Calculated properties

When a neutral vacancy on the Sn sublattice (V_Sn) (site 1 of 2) in MgZnSn2O6 (space group No. 146) (40 atoms per supercell, pure elements as reference) is calculated with MACE-MPA-0+D3(BJ) (machine-learned potential), the formation energy is 9.86 eV.